Calculated properties

We ran HSE06 on r2SCAN geometries on an In atom (with a share of the trapped electrons; neighbours O at 2.13, 2.18 and 2.29 Å; nearest metal Zn at 2.63 Å; 2.85 Å from the defect) at interstitial H (charge -1; as a hydroxyl; nearest metals Ga at 2.3 Å, Zn at 2.4 Å, In at 2.7 Å, Zn at 2.8 Å and In at 2.9 Å) in amorphous indium gallium zinc oxide with an atomic ratio of In:Ga:Zn = 5:1:3 (remark: such values missed their lab check, which had only other elements; a learned potential made the glass; it may ionize in a larger cell; metals trap two of the electrons, and in HSE06 such forms are almost never as stable as charge +1; includes a lasting rearrangement of the glass) and found that its quadrupole coupling C_Q of ¹¹⁵In is 188 MHz and its field-gradient asymmetry η is 0.83.

We ran DD-r2SCAN on P on the O site (P_O) in beta-gallia in C2/m (O site, CN = 3 (Ga), d_avg = 1.91 Å, M = 0 μB (q = +1), 1 μB (q = 0), metastable at q = +1) (remark: a lower electronic state was found; one charge is never the lowest (negative U); one vibration describes it poorly; such values missed their lab check) and found that its Huang Rhys factor (charge +1, from the geometry of charge 0) is 40, its effective phonon energy (charge +1, along the +1/0 configuration coordinate) is 58 meV and its effective phonon energy (charge 0, along the +1/0 configuration coordinate) is 44 meV.

We ran rev-vdW-DF2 on CH3CH2O adsorbed on the (111) surface of Rh precovered with 2.5 Me-amd per nm² (1.57 nm² cell, Me-amd: N,N'-dimethylacetamidinate) (remark: this method missed its lab check on clean surfaces) and found that its formation energy (against CH4(g), H2O(g) and H2(g)) is 1.25 eV.

We ran rev-vdW-DF2 on Ir(hfac)(CO)2 adsorbed on Ir(111) precovered with 6.2 CH3 per nm² (1.61 nm² cell, hfac: hexafluoroacetylacetonate) and found that its shortest bond from adsorbate Ir to surface Ir is 2.67 Å, its shortest bond from adsorbate C to surface Ir is 1.94 Å, its Ir-C bond length within the adsorbate is 2.04 Å, its longest C-O bond length within the adsorbate is 1.28 Å, its Ir-O bond length within the adsorbate is 2.08 Å and its longest C-C bond length within the adsorbate is 1.54 Å.

When Mn substituted for Ti at the (113) twin boundary in TiSi2 (C54 structure) (1.4 solutes/nm², a < b < c setting) is calculated with RPBE (remark: not checked against measurements), the segregation energy from the same sort of site in bulk TiSi2 (negative if bound) (most stable site) is -0.98 eV.

We ran r2SCAN meta-GGA on interstitial oxygen near the interfaces of SiO2 with the two polar faces of GaN (5.1 Å into the GaN from interface 2, the N face, (000-1), of GaN against SiO2, bonded to 4 Ga at charge +2, bonded to 3 Ga at charge -2) (remark: one site in one model; a metastable level in HSE06; the same calculation in HSE06 missed its lab check) and found that its transition level above valence band of GaN (-1/-2) is 1.67 eV.

We ran PBEsol on HSE06 geometries on the complex formed by Nb on the Zr site and Cl on the O site (Nb_Zr–Cl_O) in baddeleyite (zirconium oxide) (charge 0, spin 1, on the O site with 3 Zr at a mean 2.09 Å, about C1 symmetry, nucleus: Nb with 6 O at 2.11 to 2.24 Å and 1 Cl at 2.36 Å, part of the defect and with the most spin) and found that its net spin on the atom (in its Voronoi cell) is 1.231 electrons.

When C diffusing interstitially in hexagonal tantalum disilicide in P6222 (∥ [001] (fastest axis), P_CH4 = P_H2 = 1 bar, dilute behavior assumed, formation of compound phases excluded) is calculated with r2SCAN + harmonic transition-state theory (remark: not checked against measurements), the log10 of the permeability in atoms/(m s) (100 °C) is -42.6, the log10 of the permeability in atoms/(m s) (400 °C) is -11.2 and the log10 of the permeability in atoms/(m s) (800 °C) is 3.6.